Calculated properties

r2SCAN predicts that Ag4Mg8ZnAl3Te16 in P-4m2 has a formation energy from the elements of -0.70 eV atom⁻¹.

rev-vdW-DF2 predicts that AuNb2 in #129 has a formation energy from the elements of -0.12 eV atom⁻¹.

r2SCAN+rVV10 predicts that Ga2Th2KGe2N2 in #164 has a formation energy from the elements of -0.97 eV atom⁻¹.

r2SCAN predicts that NbIr3Zn2 in P-3m1 has a formation energy from the elements of -0.42 eV atom⁻¹.